| Crystal | Space group | System | lab value | Method | Remark | Result |
|---|---|---|---|---|---|---|
| D022 TaAl3 | I4/mmm | - | - | PBE | - | density of states within about 0.2 eV of the Fermi energy 0.162 states/eV per atom; mean Fermi velocity ⟨vF⟩ 3.405 10⁵ m/s |
| Co₇Cu₃ | Amm2 | +2% [010] uniaxial strain, lateral dimensions fixed | - | PBEsol | - | density of states within about 0.2 eV of the Fermi energy 0.817 states/eV per atom; spin polarization near EF -55.76 %; maximum atom-resolved spin moment 1.657 Bohr magnetons; strain energy per atom 4.763 meV atom⁻¹; uniaxial tensile stress (negative in compression) 6.642 GPa |
| MoN₂Ta | P3m1 | uniaxial strain ∥ [0001]: +0.5% | - | PBEsol | - | density of states within about 0.2 eV of the Fermi energy 0.320 states/eV per atom; strain energy per atom 0.512 meV atom⁻¹; uniaxial tensile stress (negative in compression) 3.347 GPa |
| CrO₆W | P4/mmm | - | - | PBE | - | density of states within about 0.2 eV of the Fermi energy 0.413 states/eV per atom |
| WMo | Cmme | +1.5% biaxial strain in the (001) plane, other dimensions held | - | PW91 | - | density of states within about 0.2 eV of the Fermi energy 0.566 states/eV per atom; mean Fermi velocity ⟨vF⟩ 7.218 10⁵ m/s |
| NbSi₄TiW₂ | Pmm2 | uniaxial strain ∥ [010]: +2% | - | rev-vdW-DF2 | - | density of states within about 0.2 eV of the Fermi energy 0.473 states/eV per atom; strain energy per atom 2.719 meV atom⁻¹; uniaxial tensile stress (negative in compression) 3.630 GPa |
| CSi₉ | Imm2 | [001], [010] shear strain component = +4.5% | - | LDA | - | density of states within about 0.2 eV of the Fermi energy 0.043 states/eV per atom |
| PtCoB2 | Pmn21 | - | - | PBEsol | - | density of states within about 0.2 eV of the Fermi energy 0.406 states/eV per atom |
| C₃Si₂ | R3m | - | - | rVV10 | doubtful | density of states within about 0.2 eV of the Fermi energy 0.147 states/eV per atom |
| RuNi3Ge2Si2 | Pm | -3% biaxial strain in the (001) plane | - | PBE | - | density of states within about 0.2 eV of the Fermi energy 0.266 states/eV per atom; strain energy per atom 20.91 meV atom⁻¹; average in-plane stress (σxx + σyy)/2 (tensile > 0) -8.508 GPa |
| ReS₄W | P-6m2 | at p = 2 GPa | - | LDA | - | density of states within about 0.2 eV of the Fermi energy 0.564 states/eV per atom |
| CuSc | Cmcm | - | - | AM05 | - | density of states within about 0.2 eV of the Fermi energy 0.773 states/eV per atom |
| L10 FeNi | P4/mmm | - | Fe0.5Ni0.5 (alloy, Fm-3m): ordered moment 2.54 μB (single crystal, for Fe, 300 K, disordered, neutron scattering) | r2SCAN | - | density of states within about 0.2 eV of the Fermi energy 0.601 states/eV per atom; mean Fermi velocity ⟨vF⟩ 5.139 10⁵ m/s; spin polarization near EF -53.48 %; maximum atom-resolved spin moment 2.890 Bohr magnetons |
| GeNi₂Pd₂Si₃ | Pm | - | - | PBE | - | density of states within about 0.2 eV of the Fermi energy 0.283 states/eV per atom |
| LaIr2 | Fd-3m | -4.5% biaxial strain in the (001) plane, other dimensions held | - | PBE | doubtful | density of states within about 0.2 eV of the Fermi energy 0.493 states/eV per atom |
| Si₆Ta₂V | C222 | - | - | SCAN | - | density of states within about 0.2 eV of the Fermi energy 0.394 states/eV per atom |
| AgAu₃Pd₄ | C2/m | - | - | LDA | - | density of states within about 0.2 eV of the Fermi energy 0.633 states/eV per atom |
| CrNiHgZn | P4mm | at 8 GPa | - | PBEsol | - | density of states within about 0.2 eV of the Fermi energy 0.485 states/eV per atom; mean Fermi velocity ⟨vF⟩ 4.067 10⁵ m/s; spin polarization near EF -22.03 %; maximum atom-resolved spin moment 3.166 Bohr magnetons |
| Ag₃Ni₃Sn₂ | Amm2 | - | - | vdW-DF-cx | - | density of states within about 0.2 eV of the Fermi energy 0.601 states/eV per atom |
| La2AgZnSb4 | P-4m2 | -2% biaxial strain in the (001) plane | - | r2SCAN | - | density of states within about 0.2 eV of the Fermi energy 0.194 states/eV per atom; strain energy per atom 7.728 meV atom⁻¹; average in-plane stress (σxx + σyy)/2 (tensile > 0) -2.373 GPa |
| IrPtSi₂ | P2₁/m | +2% (010) biaxial strain, out-of-plane dimension fixed | - | revPBE | - | density of states within about 0.2 eV of the Fermi energy 0.161 states/eV per atom |
| Mn2SeTe | P-6m2 | - | - | PBEsol | doubtful | density of states within about 0.2 eV of the Fermi energy 0.102 states/eV per atom |
| TaTiSiGe | Pmm2 | on the lattice of ZrTiSiGe | - | r2SCAN | - | density of states within about 0.2 eV of the Fermi energy 0.488 states/eV per atom |
| CrTe₂Zn | R-3m | - | - | PBE | not the ground state | density of states within about 0.2 eV of the Fermi energy 0.438 states/eV per atom; mean Fermi velocity ⟨vF⟩ 4.385 10⁵ m/s; spin polarization near EF 12.06 %; maximum atom-resolved spin moment 3.003 Bohr magnetons |
| Fe₅Mn₂Pt | Amm2 | constrained to the Mn₂Fe₅Ni lattice | - | PBE | - | density of states within about 0.2 eV of the Fermi energy 1.386 states/eV per atom; spin polarization near EF 8.07 %; maximum atom-resolved spin moment 2.197 Bohr magnetons |
| Nb₂SSe₃ | P3m1 | - | - | r2SCAN+rVV10 | - | density of states within about 0.2 eV of the Fermi energy 0.873 states/eV per atom |
| Ge₄NiRu | R-3m | +2% [11-20] uniaxial strain, lateral dimensions fixed | - | PBE | - | density of states within about 0.2 eV of the Fermi energy 0.498 states/eV per atom; strain energy per atom 2.826 meV atom⁻¹; uniaxial tensile stress (negative in compression) 2.527 GPa |
| Co2GeSi | P4/mmm | at 8 GPa | - | PBE | - | density of states within about 0.2 eV of the Fermi energy 0.514 states/eV per atom; spin polarization near EF -10.51 %; maximum atom-resolved spin moment 0.480 Bohr magnetons |
| Ni₃PdSi₄ | Pm | - | - | LDA | - | density of states within about 0.2 eV of the Fermi energy 0.307 states/eV per atom |
| CMoNbSi | R3m | (11-20) in-plane biaxial strain of -2.4% | - | PBEsol | - | density of states within about 0.2 eV of the Fermi energy 0.801 states/eV per atom; mean Fermi velocity ⟨vF⟩ 3.676 10⁵ m/s; strain energy per atom 13.36 meV atom⁻¹; average in-plane stress (σxx + σyy)/2 (tensile > 0) -6.891 GPa |
| L12 Rh₃Ta | - | - | - | r2SCAN | - | density of states within about 0.2 eV of the Fermi energy 0.483 states/eV per atom; mean Fermi velocity ⟨vF⟩ 5.674 10⁵ m/s |
| IrPtAu2 | P-6m2 | - | - | LDA | - | density of states within about 0.2 eV of the Fermi energy 1.263 states/eV per atom; mean Fermi velocity ⟨vF⟩ 3.056 10⁵ m/s |